First-principles data

According to r2SCAN, a N dopant on an O site (NO) in ZnO (net charge 0, Cs with pseudo-C3v symmetry) has a mean separation of the defect's nitrogen atom from 4 neighbouring zinc atoms of 1.950 Å and a net integrated spin magnetization of 1 μ_B.